DFT results

the NiFe(10-10) surface [#166] (4.3 Å thick) was studied in GGA-PBEsol, where its work function equals 4.71 eV.
the ordered Ga$_{0.6}$Al$_{0.4}$As(11-20) surface [#160] (4.1 Å thick) was studied in PBE+D3(BJ), where its ionization energy equals 5.26 eV.
Within r2SCAN meta-GGA, Sr substituting for Lu in LuH3O3 [P63] (1 in 4) is found to have a net spin moment of the cell of 0.958 μB and a largest spin moment on one atom of 0.082 μB.
the Fe$_3$PtPdNi(010) surface [#38] (5.5 Å thick) was studied in GGA-PBEsol, where its density of states within about 0.2 eV of the Fermi level equals 0.921 states/eV per atom, its spin polarisation near the Fermi level equals -59.26 % and its largest spin moment on one atom equals 3.081 μB.
Within PET-OMAD-S (machine-learned potential), a (11-20)-oriented surface of RbAsF$_6$ (rubidium hexafluoroarsenate) [#148] (7.6 Å thick) is found to have a surface energy of 0.07 J/m2.
Within PET-OMAD-S (machine-learned potential), Cs$_2$Te (cesium telluride) [#62] is found to have a volume of 50.1 Å³/atom.
SrPbTi$_2$O$_6$ [#121] was studied in GGA-PBEsol, where its highest zone-centre vibration of the computed cell equals 803.5 cm⁻¹.
Within HSE06@PBE, the ordered AgI$_{0.5}$Br$_{0.5}$(100) surface [#129] (4.3 Å thick) is found to have an electron affinity of 3.41 eV.
Within GFN1-xTB (tight binding), GaAl$_5$P$_3$As$_3$ [#156] is found to have an elastic constant C44 of 27.83 GPa, a Poisson's ratio (Hill average) of 0.289 and a Vickers hardness (empirical estimate) of 4.991 GPa.
zinc-blende boron antimonide was studied in AM05, where its shear modulus (Hill average) equals 86.52 GPa, its Young's modulus (Hill average) equals 203.7 GPa, its elastic constant C11 equals 192.7 GPa, its elastic constant C12 equals 61.48 GPa, its elastic constant C44 equals 104.2 GPa and its Poisson's ratio (Hill average) equals 0.177.
A Bi-for-Ti substitution (Bi$_\text{Ti}$) in TiHfCN [#123] (on 1 of 8 sublattice sites) was studied in GGA-PBE, where its density of states within about 0.4 eV of the Fermi level equals 0.277 states/eV per atom.
Within revPBE, a (100)-oriented surface of RhTe$_2$ (rhodium ditelluride) [#58] (10.8 Å thick) (remark: doubtful: it includes the strain energy of another functional's geometry) is found to have a surface energy of 0.75 J/m2.
Te substituting for C in Mo3C2P [R32] (1 in 8) was studied in GGA-PBE, where its density of states within about 0.4 eV of the Fermi level equals 0.394 states/eV per atom.
the HfTa$_2$O$_6$(10-10) surface [#164] (9.4 Å thick) was studied in GGA-PBE, where its density of states within about 0.2 eV of the Fermi level equals 0.425 states/eV per atom.
Within SevenNet-l3i5 (machine-learned potential), ordered KMg$_{0.5}$Zn$_{0.5}$F$_3$ [#225] is found to have a shear modulus (Hill average) of 37.30 GPa, a Young's modulus (Hill average) of 95.00 GPa, a highest zone-centre vibration of the computed cell of 492.9 cm⁻¹, a Poisson's ratio (Hill average) of 0.273, a longitudinal speed of sound in a polycrystal of 5.917 km/s and a transverse speed of sound in a polycrystal of 3.304 km/s.
An isolated sheet of HfZrSnS$_6$ was studied in GGA-PBEsol, where its theoretical band gap equals 0.67 eV.